Computed values

Ca2Hf7O16 (R-3) by HSE06 -> theoretical least direct gap 6.01 eV, theoretical band gap with spin-orbit coupling 5.98 eV
ZnIn₂SnO₆ (#146) by HSE06 -> theoretical least direct gap 3.04 eV
SrLa2O4 (Fd-3m) by HSE06 -> theoretical least direct gap 5.16 eV, theoretical band gap with spin-orbit coupling 5.13 eV, density 5.23 g/cm³, energy above competing phases 61 meV/atom
tetragonal calcium titanate by HSE06 -> theoretical least direct gap 3.87 eV [experiment: CaTiO3 (orthorhombic perovskite, Pnma): smallest direct gap = 3.5 eV (Gamma-Gamma, approximate)]